Simulation summary

- wurtzite GaN (space group P6₃mc), substitutional manganese on the gallium site neighboring substitutional indium on the gallium site, charge -1, spin 5/2, about Cs symmetry, nucleus: Ga with 4 N at 1.91 to 1.96 Å, 3.23 Å from the atom with the most spin, mean of 2 alike: PBEsol on HSE06 geometries ⁶⁹Ga quadrupole coupling constant -11.2 MHz, N↑ − N↓ in the atom's Voronoi cell 0.011 electrons
- reaction AlH(acac)* → Al(acac)* + H* on Al-terminated Ni2Al3(10-11), acac: acetylacetonate: harmonic transition-state theory on RPBE//rev-vdW-DF2 (remark: an earlier saddle may be higher) log10 of the rate constant of the forward reaction in s⁻¹ at 200 °C 6.7, log10 of the rate constant of the forward reaction in s⁻¹ at 300 °C 7.9, log10 of the rate constant of the forward reaction in s⁻¹ at 400 °C 8.8, log10(k_rev/s⁻¹) at 300 °C, per site at unit coverages 10.2
- post-reaction complex of the abstraction RhF₆ + GeH₃ → RhF₅ + GeH₃F in the gas phase, triplet: ωB97X-D3(BJ) length of the Rh–F bond that is cleaved in the reaction 2.06 angstrom, Mayer bond index of the Rh-F bond that the reaction cleaves 0.33, germanium–fluorine distance for the bond that the reaction forms 1.84 angstrom, Mayer bond index of the Ge-F bond that the reaction creates 0.59
- clean β-Si₃N₄(0001) surface, Cl atom (bonded to N of the surface) of reacted ClF3 (split into Cl (on N) and 3 × F (on Si)), coverage 0.67 per nm²: HSE06 ΔSCF on r2SCAN+rVV10 geometries (remark: its lab check passed, but had no case like this; the surface is metastable, as it has a lower form; other products may be lower; less sure, as electrons probably drifted into a level that the hole pulls down) Cl 2p3/2 BE (vs. E_vac of the adsorbate-free surface, one-point calibration to experiment) 206.37 eV
- m-ZrO₂, substitutional niobium on the zirconium site neighboring substitutional carbon on the oxygen site, charge -2, spin 1/2, on the O site with 4 Zr at a mean 2.21 Å, about C1 symmetry, nucleus: O with 2 Zr at 2.05 to 2.12 Å and 1 Nb at 2.10 Å, 2.1 Å from the atom with the most spin: PBEsol on HSE06 geometries isotropic hyperfine parameter a for ¹⁷O 4.29 MHz, anisotropic ¹⁷O hyperfine coupling constant b (A∥ = a + 2b) -1.55 MHz, eQV_zz/h at the ¹⁷O nucleus -1.49 MHz, N↑ − N↓ in the atom's Voronoi cell 0.031 electrons
- SnSSe (Se-Sn-S from the top) on ZrS₂ halfway between AbC AcB and AbC BaC stacking, sites lettered from the bottom, anions in capitals, strained to a common lattice: r2SCAN+rVV10 (remark: not checked against measurements) energy difference relative to the AbC AcB stacking configuration 18.92 meV per unit cell, van der Waals gap (distance between facing atomic planes) 3.156 angstrom, dipole potential step (upper vacuum relative to lower vacuum) 317.5 mV
- gaseous AsCl2(NHtBu), name: (tert-butylamino)dichloroarsine: G0W0@ωB97X-D3(BJ)//ωB97X-D3(BJ) binding energy of occupied level 7, counted from the highest, with levels of like energy grouped 12.6 eV, binding energy of occupied level 8, counted from the highest, with levels of like energy grouped 12.9 eV, binding energy of occupied level 9, counted from the highest, with levels of like energy grouped 13.5 eV, binding energy of occupied level 10, counted from the highest, with levels of like energy grouped 13.9 eV, binding energy of occupied level 11, counted from the highest, with levels of like energy grouped 13.9 eV, binding energy of occupied level 12, counted from the highest, with levels of like energy grouped 14.3 eV
- bare α-Al2O3(0001), C atom (bonded to 3 H and N; C-N 1.45 Å; one of 8 alike) of intact adsorbed Ta(NMe2)5, coverage 0.73 per nm²: PBEsol ΔSCF on r2SCAN+rVV10 geometries (remark: not checked against measurements; partly dissociated, with a bond stretched by over 18%; at best metastable, as a reacted form is lower) ΔE_B(C 1s) relative to C bonded to 3 H and N in the free Ta(NMe2)5 molecule -0.04 eV
- monoclinic Ga₂O₃, substitutional zinc on the gallium site neighboring substitutional indium on the gallium site, charge 0, spin 1/2, on the Ga site with 4 O at a mean 1.84 Å and the Ga site with 6 O at a mean 2.00 Å, about Cs symmetry, nucleus: Ga with 4 O at 1.83 to 1.87 Å, 4.44 Å from the atom with the most spin, mean of 2 alike: PBEsol on HSE06 geometries (remark: the sign means little, as η is near 1) ⁶⁹Ga quadrupole coupling constant -14.3 MHz
- 4H-SiC, silicon on the carbon site neighboring substitutional aluminum on the silicon site, 4H polytype, charge 0, spin 1/2, on the quasi-cubic site of C and the quasi-cubic site of Si, about C3v symmetry, nucleus: Si with 4 C at 1.87 to 1.92 Å, 4.73 Å from the atom with the most spin, mean of 3 alike: PBEsol on HSE06 geometries N↑ − N↓ in the atom's Voronoi cell 0.015 electrons
- antimony-doped 2H-WS₂ (P63/mmc) at a doping concentration of 2.3×10²¹ cm⁻³ (6.25% of S sites), bulk layered crystal, periodic array of neutral dopants, at the undoped r2SCAN+rVV10 lattice, no spin-orbit coupling: TASK on r2SCAN+rVV10 geometries (remark: not checked against measurements; its carriers are neither clearly free nor bound) doping-induced shift ΔE of the lowest sublevel of the split CB edge for minority-spin electrons -0.020 eV, spectral weight of the lowest minority-spin CBM-derived level 50 %, dopant-induced shift ΔE of the second-lowest sublevel of the minority-spin conduction-band edge 0.027 eV, minority-spin spectral weight of the second-lowest level of the split conduction band edge 22 %, minority-spin shift of the third-lowest conduction-band-edge sublevel upon doping 0.089 eV, spectral weight of level 3 (third-lowest in energy) of the split conduction band edge, minority spin 18 %
- amorphous oxide of In and Zn in the atomic ratio 1:1, Zn atom (neighbours O at 1.92, 1.96, 2.00 and 2.07 Å; nearest metal Zn at 2.81 Å), defect-free, quenched sample 5: HSE06 ΔSCF on r2SCAN geometries (remark: not checked against measurements; a learned potential made the glass) zinc 2p core-level binding energy minus its mean value in the film without defects -0.17 eV